First-principles data

We ran HSE06 on a (110)-oriented ScRbCs2F6 surface [Fm-3m] (thickness t = 9.9 Å) and found that its calculated band gap is 7.12 eV.
We ran HSE06 on a (010)-oriented CuLa2Si2 surface [C2/m] (thickness t = 8.4 Å) and found that its calculated band gap is 0.00 eV.
We ran HSE06 on a (100)-oriented AlWO4 surface [Cmmm] (thickness t = 6.3 Å) and found that its calculated band gap is 0.00 eV.
When a two-dimensional crystal of AsSe2 [C2/m] (3L) is calculated with HISS+SOC, the calculated band gap is 1.39 eV.
We ran HSE06 on a (0001)-oriented In2Hf6N surface [P-3m1] (thickness t = 10.2 Å) and found that its calculated band gap is 0.00 eV.
We ran HSE12 on the (0001) surface of CdO [P63/mmc] (11.8 Å film) and found that its calculated band gap is 1.94 eV. In experiments on bulk CdO (Fm-3m), the optical gap is 2.5 eV.
When CoNi [C2/m] is calculated with PBEsol+DMFT, the calculated band gap is 0.00 eV.
When a two-dimensional crystal of SnTi2ZrSe8 [P2/m] (2L) is calculated with HSE06+D3(BJ), the calculated band gap is 0.47 eV.
We ran PBEsol on a (100)-oriented NiSr2H5 surface [I4mm] (thickness t = 5.2 Å) and found that its calculated band gap is 0.00 eV.
When a (100)-oriented Al2ZnCu2 surface [Pmmn] (thickness t = 6.1 Å) is calculated with HISS, the calculated band gap is 0.00 eV.
When a two-dimensional crystal of Bi2PbS4 [R-3m] (2L) is calculated with vdW-DF-cx, the calculated band gap is 0.86 eV.
When TiTa6W5 [Immm] is calculated with HISS, the calculated band gap is 0.00 eV.
When LaLi2SbO4 [Imma] is calculated with HSE06, the calculated band gap is 1.77 eV.
When In4AuPdLa12 [P-62m] is calculated with HSE06, the calculated band gap is 0.00 eV.
When the (10-10) surface of Sc3Pd2In3 [P-62m] (19.2 Å film) is calculated with optB88-vdW, the calculated band gap is 0.00 eV.
We ran r2SCAN on a (11-20)-oriented Be2MgP2 surface [P-3m1] (thickness t = 10.9 Å) and found that its calculated band gap is 1.34 eV.
When Si2SeS [C2] is calculated with HISS, the calculated band gap is 1.04 eV.
When a (110)-oriented Ru4VHf5 surface [P4/mmm] (thickness t = 6.8 Å) is calculated with r2SCAN, the calculated band gap is 0.00 eV.
We ran SOGGA11 on Ru3CoMn2Ca3P6 [F222] and found that its calculated band gap is 0.00 eV.
We ran HISS on the (110) surface of InNbO4 [C2/m] (11.1 Å film) and found that its calculated band gap is 5.81 eV.
When a film, in (100) orientation, of TiGeO4 (thickness ≈ 9 Å, indices referred to the ordered cell) is calculated with HSE06, the calculated band gap is 4.14 eV.
When a (001)-oriented AgYSe2 surface [P212121] (thickness t = 20.4 Å) is calculated with r2SCAN+rVV10+SOC, the calculated band gap is 1.62 eV.
When a (100)-oriented Li3BrI2 surface [Imm2] (thickness t = 10.9 Å) is calculated with HSE06, the calculated band gap is 5.48 eV.
When the (010) surface of Mg2ScSn3 [Cmmm] (7.1 Å film) is calculated with HSE06, the calculated band gap is 0.00 eV.